DFT results

1. In2SbBi in R3m, No. 160, (11-20) slab, d_slab = 9.5 Å: PBE VBM depth below vacuum 4.35 eV
2. barium selenate in Pnma, No. 62, (100) slab, d_slab = 9.2 Å: LAK VBM depth below vacuum 6.16 eV
3. R-niobium(V) oxide, (110) slab, d_slab = 3.7 Å: PBE VBM depth below vacuum 6.51 eV [expt.: Nb2O5 (phase not stated): ionisation energy 7.79 eV]
4. AgP2BiSe6 in R-3, No. 148, nanosheet, 3-layer: HSE06@PBE (remark: doubtful) VBM depth below vacuum 5.99 eV
5. AlN in Fm-3m, (001) surface, 6.1 Å film: HSE06 VBM depth below vacuum 5.66 eV [expt.: AlN (P63mc): ionisation energy 9.5 eV (air-exposed epitaxial film, unchanged after sputter and anneal, synchrotron ARUPS)]
6. BaSrO2 in P4/mmm, (110) surface, 8.0 Å film: PBEsol VBM depth below vacuum 3.05 eV
7. CdZnCl4 in C2/m, No. 12, nanosheet, 2-layer: PBEsol+D3(BJ) VBM depth below vacuum 7.87 eV
8. gallium(II) sulfide in P-6m2, No. 187, nanosheet, 4-layer: HSE06@PBE VBM depth below vacuum 6.18 eV [expt.: GaS (P63/mmc): ionisation energy 6.5 eV]